Q: What does DFT-r2SCAN give for trigonal Mo3NbCN3 in P3m1 ((0001) in-plane biaxial strain of +1.6%)?
A: The D(E) averaged from about 0.2 eV below to about 0.2 eV above EF is 0.331 states/eV per atom, the strain energy Es is 10.26 meV per atom and the average in-plane stress (tensile positive) is 9.873 GPa.

Q: What does DFT-PBEsol give for cubic BiLi3O4 in I-43m (keeping the Li3NbO4 lattice)?
A: The 50th-percentile optical transition energy is 6.872 eV.

Q: What does DFT-PBEsol give for trigonal Ni4Co5Ir in P3m1 (external pressure of 2.5 GPa)?
A: The volume strain εV is -0.985 %.

Q: What does DFT-r2SCAN give for orthorhombic ordered Ga0.8Al0.2As0.4Sb0.6 in Imm2?
A: The me* is 0.04 m_e.

Task: estimate the rev-vdW-DF2 result for rhombohedral SnGe6Se3Te4 in R3m.
Answer: atomic volume 26.1 Å^3/atom

Q: What does HSE12s give for La2NiPdZn in Imm2?
A: The atomic volume is 22.1 Å^3/atom.

Task: estimate the DFT-PBEsol result for cubic inverse perovskite Ca3GeO ((001) in-plane biaxial strain of +2%).
Answer: strain energy Es 6.737 meV per atom and average in-plane stress (tensile positive) 2.685 GPa

Task: estimate the rVV10 result for triclinic C16H16N2Te4 in P-1.
Answer: calculated lowest direct bandgap 0.597 eV

Task: estimate the DFT-PBEsol result for cubic Cu4AgDy in F-43m ((111) in-plane biaxial strain of -2%) (remark: doubtful: the reference from which the result counts may be unsound).
Answer: strain energy Es -13.30 meV per atom

Q: What does DFT-r2SCAN give for monoclinic InRuO4 in P2_1/c ((001) in-plane biaxial strain of -1.5%)?
A: The net spin moment is 0.47 μB per atom.

Q: What does DFT-HSE06 give for tetragonal ZnBaO2 in P4/nmm?
A: The calculated lowest direct bandgap is 4.301 eV.

Q: What does evGW0@r2SCAN give for TlVF8 in Amm2 (+1% uniaxial strain along [001])?
A: The calculated band gap Eg is 4.61 eV.